DFT results

Task: estimate the PBEsol result for Na2AcLuTe4 (P2/m).
Answer: shear sound speed (polycrystalline) 1.688 km/s and Debye temperature ΘD from the average sound velocity 174.5 K

Task: estimate the PET-OMAD-S (machine-learned potential) result for tetragonal cadmium diarsenide (I4_122, tetragonal).
Answer: formation enthalpy -0.04 eV atom⁻¹
Measurements on it find a formation enthalpy of -17.5 kJ/mol, or -0.0605 eV/atom (tetragonal, 298 K).